Calculated properties

ReFeCo in P3m1 was studied in HSE06 (remark: doubtful; without LO-TO splitting), where its maximum zone-center phonon frequency (no LO-TO splitting) equals 277 cm⁻¹. Within vdW-DF3-opt2, Li2BaCaAs2 in P-3m1 is found to have a bulk elastic modulus of 43 GPa. Cs$_{2}$PbBr$_{3}$I in I4mm was studied in TASK, where its calculated bandgap energy equals 3.5 eV. Within PET-MAD-S 1.6 (machine-learned potential), K2SCl6 in C2/m is found to have a volume of 26 Å3/atom.